Computed values

PbSn2Se3 in P-3m1 by mBEEF -> formation energy from the elements -0.38 eV per atom
Bi4GaSe7 in P-3m1, No. 164 by HSE06 (remark: doubtful: it includes the strain energy of another functional's geometry) -> formation energy from the elements -0.35 eV per atom
HfTl2MgTe4 in P42/mcm, No. 132 by PET-OMAD-S (machine-learned potential) -> formation energy from the elements -0.45 eV per atom
BaIn2 in Imma by MACE-MPA-0 (machine-learned potential) -> formation energy from the elements -0.49 eV per atom
BiAc2Li4Rb2Sb3 in Cm, No. 8 by PBEsol -> formation energy from the elements -0.77 eV per atom
SnTiS2Se2 in P-3m1, No. 164 by LDA (remark: doubtful: it includes the strain energy of another functional's geometry) -> formation energy from the elements -0.81 eV per atom
Ga4Mn2Sc in I4/mmm, No. 139 by rev-vdW-DF2 (remark: doubtful: it includes the strain energy of another functional's geometry) -> formation energy from the elements -0.29 eV per atom
CH3N3O2Se in P-1, No. 2 by rVV10 -> formation energy from the elements 0.06 eV per atom
MoTiGe2Si2 in F222, No. 22 by r²SCAN+SOC -> formation energy from the elements -0.30 eV per atom
InFeMnV in F-43m, No. 216 by RPA@PBEsol (remark: doubtful: it includes the strain energy of another functional's geometry) -> formation energy from the elements 0.08 eV per atom
pseudobrookite-type TiSc2O5 by SCAN (remark: doubtful: it includes the strain energy of another functional's geometry) -> formation energy from the elements -3.74 eV per atom
Ga3Co4Nb in I4/mmm, No. 139 by PET-OMat-S (machine-learned potential) -> formation energy from the elements -0.29 eV per atom
C3H5ClN2S in P21/c, No. 14 by r²SCAN+rVV10 -> formation energy from the elements -0.17 eV per atom
Ca2MgSi2Se7 in P-421m by r2SCAN -> formation energy from the elements -1.23 eV per atom
BaCrPO6 in P312 by SCAN (remark: doubtful: it includes the strain energy of another functional's geometry) -> formation energy from the elements -2.44 eV per atom
TiMgO3 in P4mm, No. 99 by SevenNet-l3i5+D3(BJ) (machine-learned potential) -> formation energy from the elements -2.77 eV per atom [measured: TiMgO3 (R-3): formation enthalpy -1571.8 kJ/mol (298 K)]